Computed values

When Rb$_2$MgZn$_2$Sn$_2$S$_8$ (C2, monoclinic) is calculated with r2SCAN, the crystal density is 3.66 g cm⁻³, the energy relative to the most stable decomposition products is 59 meV/atom and the cohesive energy of the solid is 3.40 eV atom⁻¹.